Calculated properties

Formula  Symmetry  Functional  Remark  Result  measured
KAlSeTe  I212121, orthorhombic  PBEsol  -  one-third of the trace of the high-frequency dielectric tensor 5.249; isotropically averaged refractive index n(λ → ∞) 2.291  -
Li3AlGa2O6  Cm, monoclinic  PBEsol  doubtful  one-third of the trace of the high-frequency dielectric tensor 3.525; isotropically averaged refractive index n(λ → ∞) 1.878  -
ScTaO4  I41/a  PBEsol  -  one-third of the trace of the high-frequency dielectric tensor 5.492; isotropically averaged refractive index n(λ → ∞) 2.344; signed birefringence (nε − nω) -0.112  -
Ba3SrNb2O9  P-3m1, trigonal  PBEsol  -  one-third of the trace of the high-frequency dielectric tensor 4.579; isotropically averaged refractive index n(λ → ∞) 2.140; signed birefringence (nε − nω) -0.109  -
MgGa2O4  R3m, rhombohedral  r²SCAN  -  one-third of the trace of the high-frequency dielectric tensor 3.557; isotropically averaged refractive index n(λ → ∞) 1.886; signed birefringence (nε − nω) -0.036  MgGa2O4 (spinel, Fd-3m): refractive index = 1.88 (single crystal, at 600 nm, ellipsometry)
SrCaSe2S2  Pnc2, orthorhombic  PBEsol  doubtful  one-third of the trace of the high-frequency dielectric tensor 7.141; isotropically averaged refractive index n(λ → ∞) 2.672  -
BaSr2Zn3O6  C2, monoclinic  PBEsol  -  one-third of the trace of the high-frequency dielectric tensor 4.099; isotropically averaged refractive index n(λ → ∞) 2.025  -
LaScGeO5  C2/c  PBEsol  -  one-third of the trace of the high-frequency dielectric tensor 4.222; isotropically averaged refractive index n(λ → ∞) 2.055  -
GaAl7P7As  Cm  r2SCAN+D3(BJ)  -  one-third of the trace of the high-frequency dielectric tensor 7.661; isotropically averaged refractive index n(λ → ∞) 2.768  -
CsPbInCl6  P312  PBEsol  -  one-third of the trace of the high-frequency dielectric tensor 2.899; isotropically averaged refractive index n(λ → ∞) 1.703  -
KAcCl4  P4/mmm, tetragonal  PBEsol  -  one-third of the trace of the high-frequency dielectric tensor 2.992; isotropically averaged refractive index n(λ → ∞) 1.730  -
NH4At  P-43m, cubic  SG4  -  one-third of the trace of the high-frequency dielectric tensor 3.957; isotropically averaged refractive index n(λ → ∞) 1.989; signed birefringence (nε − nω) 0.000  -